Calculated properties

Crystal, Space group, Case, Method, Result
monoclinic CsH₂NaO₂, Pm, -, DFT-PBEsol, calculated band gap 2.53 eV
tetragonal CdGeO₃Zn, P4mm, -, DFT (LDA), density of states within about 0.4 eV of the Fermi level 0.192 states/eV per atom
trigonal Ga₅InN₆, P-3m1, -, PET-OMAD-S (machine-learned potential), formation energy -0.09 eV per atom
rhombohedral CdSeTeZn, R3m, -0.8% biaxial strain parallel to (0001), Stillinger-Weber (force field), lowest optical phonon at the zone centre (negative if imaginary) 69.07 cm⁻¹